At the r2SCAN+SOC level, W substituting for Hf in Hf2InN in P63/mmc (1 in 16) shows a density of states within about 0.4 eV of the Fermi level of 0.341 states/eV per atom.

At the DFT (r2SCAN) level, a neutral vacant Nb site in Nb₂In in I4/mmm, no. 139 (27-atom cell, Nb-rich) shows a formation energy of 2.20 eV.

According to DFT (r2SCAN), BaSr₃Mg₄Ag₄ in Amm2, no. 38 has a volume of 29.2 Å³ per atom.

According to DFT (r2SCAN), Zn2Mo3O8 in P63mc (remark: doubtful: it includes the strain energy of another functional's geometry) has a formation energy of -1.97 eV per atom.

According to PET-OMAD-S (machine-learned potential), Hf₄MoGe₃ in I4/mcm, no. 140 has a formation energy of -0.65 eV per atom.

According to r2SCAN+rVV10, the (10-10) RhNiP surface in P-62m, no. 189 (10.2 Å film) has a density of states within about 0.2 eV of the Fermi level of 0.603 states/eV per atom.

At the MACE-MPA-0 (machine-learned potential) level, B₁₂SbP in R3m, no. 160 shows a shear modulus (Hill average) of 107.7 GPa, a Young's modulus (Hill average) of 270.7 GPa, a highest zone-centre vibration of the computed cell of 854.6 cm⁻¹, an energy of mixing from B6Sb and B6P in the R-3m structure of 3.837 meV/atom, a Poisson's ratio (Hill average) of 0.257 and a longitudinal speed of sound in a polycrystal of 9.813 km/s.

According to DFT (r2SCAN), PdCuAsO in P4/nmm has a volume of 16.5 Å³ per atom.

According to PET-OMat-S (machine-learned potential), an Au dopant on a Ru site in ScRuAl₅ in P4/mmm, no. 123 (1 in 4) has a substitution energy of 0.80 eV.

At the HISS+SOC level, the (100) PtB surface in I4/mmm, no. 139 (3.8 Å film) shows a calculated band gap of 0.00 eV.

According to DD-RSH-CAM, Sn₂PtS₃Se₃ in P3m1, no. 156 has a calculated widest gap near the Fermi level of 0.898 eV and a calculated gap between filled and empty levels of 0.898 eV.

At the hybrid DFT (HSE06) level, the (110) HfNbMn₂ surface in P4/mmm, no. 123 (8.7 Å film) shows a calculated band gap of 0.00 eV.

According to revTPSS, TiAl₃Ir₄Co₁₆ in P-43m, no. 215 (remark: doubtful) has a density of states within about 0.4 eV of the Fermi level of 1.108 states/eV per atom, a spin polarisation near the Fermi level of -62.17 % and a largest spin moment on one atom of 1.606 μB.

At the vdW-DF2 level, a film, in (100) orientation, of MgPt₂In (about 8 Å thick ({110} on the underlying tetragonal axes)) (remark: doubtful) shows a density of states within about 0.2 eV of the Fermi level of 0.427 states/eV per atom.

At the hybrid DFT (HSE06) level, the (100) surface of Rb2VCl3F in Immm (10.5 Å film) (remark: not the ground state) shows a surface energy of 0.29 J/m².

According to AM05, AgSnCl3 in R-3 has a formation energy of -0.80 eV per atom.

According to MVS, HfGaAl in P4/nmm, no. 129 has a density of states within about 0.2 eV of the Fermi level of 0.364 states/eV per atom.

At the DFT (PBEsol) level, TbNi₂B₂C in I4/mmm, no. 139 shows a density of states within about 0.2 eV of the Fermi level of 1.384 states/eV per atom, a spin polarisation near the Fermi level of -70.09 % and a largest spin moment on one atom of 5.864 μB.

At the DFT (r2SCAN) level, a neutral vacant In site (6-fold site) in Au₃In₄ in C2/m, no. 12 (28-atom cell, Au-rich) shows a formation energy of 1.06 eV.

At the DFT (PBEsol) level, a neutral vacant Ti site (site 3 of 4) in Ti₆NbBi in Amm2, no. 38 (32-atom cell, from the pure elements) shows a formation energy of 1.69 eV.

According to HISS, the (100) TiTa₂W₂Mo₄ surface in C2/m, no. 12 (6.4 Å film) has a density of states within about 0.2 eV of the Fermi level of 0.528 states/eV per atom.

At the hybrid DFT (HSE06) level, the (001) surface of Al2MoO6 in P42/mnm (4.3 Å film) shows a mean distance to the nearest neighbour of 1.804 Å, a distance between the film's outermost nuclei of 2.742 Å and a shortest distance between two atoms of 1.775 Å.

According to DFT (r2SCAN), neutral Rh on the Ga site (5-fold site) in La₂Rh₄Ga₃Al in P-4m2, no. 115 (30-atom cell, from the pure elements) has a formation energy of 1.52 eV.

According to DFT (r2SCAN), Ag3O4 in P21/c (remark: doubtful) has a formation energy of -0.14 eV per atom.

In the lab, undoped ZnO (hexagonal) shows a band gap of 3.3 eV (4 K, direct). According to HISS, Pt substituting for Zn in rock-salt ZnO in Fm-3m (1 in 27) has a calculated widest gap near the Fermi level of 2.502 eV and a calculated gap between filled and empty levels of 2.502 eV.

According to DFT (PBEsol), W₂Ir₃RhAl₂ in I4mm, no. 107 has a volume of 14.0 Å³ per atom.

According to vdW-DF-C09, the (001) surface of MnPd4 in I4/m (3.9 Å film) (remark: not the ground state; doubtful) has a work function of 4.95 eV.

According to DFT (r2SCAN), a Zr dopant on a Ca site in Ca₂RhIn₃ in R-3m, no. 166 (1 in 8) has a density of states within about 0.4 eV of the Fermi level of 0.517 states/eV per atom.

According to mBEEF, TiMo₂NbTe₇Se in Pm, no. 6 (remark: doubtful: it includes the strain energy of another functional's geometry) has an energy of mixing from TiMo2NbSe8 and TiMo2NbTe8 in the Pmm2 structure of 9.383 meV/atom.

According to DFT (LDA), neutral Hg on the As site in Cs₂K₂HgAs₂ in R-3m, no. 166 (28-atom cell, from the pure elements) (remark: doubtful: it includes the strain energy of another functional's geometry) has a formation energy of 1.45 eV.

At the DFT (LDA) level, the (100) surface of SrNi2Si in Pmmn (7.9 Å film) shows a work function of 3.51 eV.

At the DFT (r2SCAN) level, the (100) Sc₅AsTe₅ surface in C2/m, no. 12 (6.0 Å film) shows a work function of 4.03 eV.